First-principles data

[PET-OMat-S (machine-learned potential)] RuLaCa₂Sr (No. 123): bulk modulus = 28 GPa
[PBEsol] Nb₅TaC₃ (No. 8): bulk modulus = 261 GPa
[MACE-MPA-0 (machine-learned potential)] Ni₂Zr₂Y (No. 139) (remark: doubtful: it relaxed to a cell whose proportions differ from the given one's by over 8%): bulk modulus = 92 GPa
[MACE-MPA-0 (machine-learned potential)] Cr6PdPtN2 (Fm-3m): bulk modulus = 151 GPa
[PET-MAD-S 1.6 (machine-learned potential)] Cd₃Zn₂S₂Te₃ (No. 44): bulk modulus = 48 GPa
[SevenNet-0 (machine-learned potential)] ZrAuRh (I4mm): bulk modulus = 155 GPa
[r2SCAN] CdZnMg₄Se₆ (No. 1): bulk modulus = 52 GPa
[PET-OMAD-S (machine-learned potential)] AlGaTe₃ (No. 155): bulk modulus = 56 GPa